Within HSE06-D3(BJ)//r2SCAN+rVV10, the ligand transfer F* + Ga(CH3)3 → CH3* + GaF(CH3)2, which hands CH3 to a top Hf atom (originally bonded to 5 F and 1 O) on amorphous HfO₂ with 6.7 F/nm² (simulation cell with a 1.19 nm² cross-section parallel to the surface) (remark: r2SCAN+rVV10 missed its lab check on barriers; a higher saddle may lie on the way; a lower path may exist; a more strongly bound state lies off this path; one patch of a glass that a learned potential made; the barrier may be largely the molecule's release from another site; the saddle may be that of another motion; the surface is metastable, as it has a lower form) is found to have an Ea,overall (largest rise from any state to a later one, incl. desorption) of 1.98 eV. Within r2SCAN meta-GGA, As on Si's site at the perfect screw dislocation in Si [Fd-3m] (Burgers vector 1/2⟨110⟩, line along ⟨110⟩, core structure: glide set, reconstructed with a double period, one defect per 15.4 Å of line) is found to have a shortest bond length of As at the dislocation core in the +1 charge state of 2.38 angstrom, a Löwdin Q(As), core site, charge state +1 of 0.03 e, a distance r from the core center, most stable site, charge state +1 of 2.9 angstrom and an excess Voronoi volume of its most stable site in the clean dislocation core, for charge state +1 of -0.7 %. Within G0W0@r2SCAN + r2SCAN relaxation energies, interstitial palladium (Pdᵢ) in ordered PbZr₀.₅Ti₀.₅O₃ [R3m] (remark: a lower state may be missing; less sure for a partly filled d or f shell; a charge may not be stable; the host's gap is unsure; not converged with the cell's size; not checked against measurements) is found to have a transition level ε(2+/+) measured from the VBM of 2.25 eV and a transition level ε(+/0) measured from the VBM of 2.45 eV. An O atom (bonded to 2 In and 2 Zn at 1.99 to 2.19 Å) in amorphous In-Zn-O with In:Zn = 1:2 (quenched structure 3, no defects) was studied in HSE06 on r2SCAN geometries (remark: such values missed their lab check; a learned potential made the glass), where its electric quadrupole coupling constant C_Q of the O-17 nucleus equals -2.95 MHz.